Calculated properties

## Ru (No. 194), Ti-P pair (Ti on Ru's site and P on Ru's site), 96-site supercell, 3.75 Å apart, on lattice sites 3.79 Å apart, sharing 4 host neighbours
PBEsol on rescaled r2SCAN geometries results
remark: the same calculation in r2SCAN missed its lab check on indium's pairs in Cu and Ag; the interaction reaches far, so further shells and periodic images may matter
E_bind (> 0 attractive, < 0 repulsive): -0.030 eV